{"compound": "chalcopyrite MgGeP2", "method": "derived from AMSET without the carriers' screening of phonons (r²SCAN's bands fitted to HSE06's, with spin-orbit coupling), and from the phonons' Boltzmann equation (r²SCAN+rVV10)", "peak figure of merit with electrons at 900 K for the lattice scaled from 300 K": 0.348}
{"compound": "Sc2WO6", "space_group": "P42/mnm, #136", "method": "derived from AMSET without the carriers' screening of phonons (r²SCAN's bands fitted to HSE06's, with spin-orbit coupling), and from the phonons' Boltzmann equation (r²SCAN)", "peak figure of merit with electrons at 900 K for the lattice scaled from 300 K": 0.056}
{"compound": "Y2ScN3", "space_group": "P-3m1", "method": "derived from AMSET without the carriers' screening of phonons (r²SCAN's bands fitted to HSE06's, with spin-orbit coupling), and from the phonons' Boltzmann equation (r²SCAN+rVV10)", "peak figure of merit with electrons at 900 K for the lattice scaled from 300 K": 0.335}
{"compound": "chalcopyrite MgSnP2", "method": "derived from AMSET without the carriers' screening of phonons (r²SCAN's bands fitted to HSE06's, with spin-orbit coupling), and from the phonons' Boltzmann equation (r²SCAN)", "peak figure of merit with electrons at 900 K for the lattice scaled from 300 K": 0.377}
{"compound": "ilmenite-type CuVO3", "space_group": "R-3, #148", "method": "derived from AMSET without the carriers' screening of phonons (r²SCAN's bands fitted to HSE06's, with spin-orbit coupling), and from the phonons' Boltzmann equation (r²SCAN+U)", "peak figure of merit with electrons at 900 K for the lattice scaled from 300 K": 0.493}
{"compound": "zircon-type LaVO4", "method": "derived from AMSET without the carriers' screening of phonons (r²SCAN's bands fitted to HSE06's, with spin-orbit coupling), and from the phonons' Boltzmann equation (r²SCAN)", "peak figure of merit with electrons at 900 K for the lattice scaled from 300 K": 0.0674}
{"compound": "chalcopyrite CuBS2", "method": "derived from AMSET without the carriers' screening of phonons (r²SCAN's bands fitted to HSE06's, with spin-orbit coupling), and from the phonons' Boltzmann equation (r²SCAN)", "peak figure of merit with electrons at 900 K for the lattice scaled from 300 K": 0.388}
{"compound": "Li2CdO2", "space_group": "P-3m1", "method": "derived from AMSET without the carriers' screening of phonons (r²SCAN's bands fitted to HSE06's, with spin-orbit coupling), and from the phonons' Boltzmann equation (r²SCAN)", "peak figure of merit with electrons at 900 K for the lattice scaled from 300 K": 0.0845}
{"compound": "BaLaCuTe3", "space_group": "Pnma, #62", "method": "derived from AMSET without the carriers' screening of phonons (r²SCAN's bands fitted to HSE06's, with spin-orbit coupling), and from the phonons' Boltzmann equation (r²SCAN+rVV10)", "peak figure of merit with electrons at 900 K for the lattice scaled from 300 K": 0.614}
{"compound": "Cd2PI", "space_group": "I-42d", "method": "derived from AMSET without the carriers' screening of phonons (r²SCAN's bands fitted to HSE06's, with spin-orbit coupling), and from the phonons' Boltzmann equation (r²SCAN)", "peak figure of merit with electrons at 900 K for the lattice scaled from 300 K": 0.684}
{"compound": "TlLaF4", "space_group": "Pnma", "system": "temperature: 300", "method": "derived from AMSET without the carriers' screening of phonons (r²SCAN's bands fitted to HSE06's, with spin-orbit coupling), and from the phonons' Boltzmann equation (r²SCAN)", "peak figure of merit with electrons at 900 K for the lattice scaled from 300 K": 0.367}
{"compound": "ordered MgSe0.2S0.8", "space_group": "R-3m, #166", "system": "temperature: 900, bands: hse06, carriers: electrons, doping: 19", "method": "derived from AMSET without the carriers' screening of phonons (r²SCAN's bands fitted to HSE06's, with spin-orbit coupling), and from the phonons' Boltzmann equation (r²SCAN)", "peak figure of merit with electrons at 900 K for the lattice scaled from 300 K": 0.299}